[r2SCAN+rVV10] monoclinic Hf0.5Zr0.5O2 (P21/c) alloyed with Ge and Ce at 3.12% and 3.12% of the metal sites, respectively, fully relaxed, single Hf15Zr15GeCeO64 SQS: β = 99.0 degrees, V per cation = 34.88 Å^3